a Si dangling bond back-bonded to three Si atoms near the nitrided SiO2/Si(001) interface (at a depth of 1.4 Å in the Si from interface 1) was studied in DFT-HSE06 (remark: one site in one model; this method failed its lab check), where its transition level above valence band of Si (0/-1) equals 0.82 eV.

Within TASK, nitrogen vacancy near the Si3N4/Si(111) interface (layer: amorphous Si3N4, distance from interface 2: 3.6 Å, bonded atoms: 3 Si) (remark: one site in one model; a metastable level in HSE06; the glass itself may hold the carrier; the carrier is trapped on other atoms nearby; not converged with the cell's size; the same calculation in HSE06 missed its lab check) is found to have a transition level above valence band of Si (0/-1) of 0.79 eV.

nitrogen vacancy near the Si4O5N2/Si(001) interface (layer: amorphous Si4O5N2, distance from interface 1: 2.1 Å, bonded atoms: 3 Si) was studied in TASK (remark: one site in one model; the defect moves or rebonds away from this site; not converged with the cell's size; the same calculation in HSE06 missed its lab check), where its transition level above valence band of Si (+1/0) equals 0.49 eV.

a Si dangling bond (backed by three Si) near the interface of HfO2/SiO2 on Si(001) (model 2) (0.8 Å into the Si from interface 1, the upper (001) face of Si against SiO2) was studied in TASK (remark: one site in one model; the same calculation in HSE06 failed its lab check), where its transition level above valence band of Si (0/-1) equals 0.56 eV.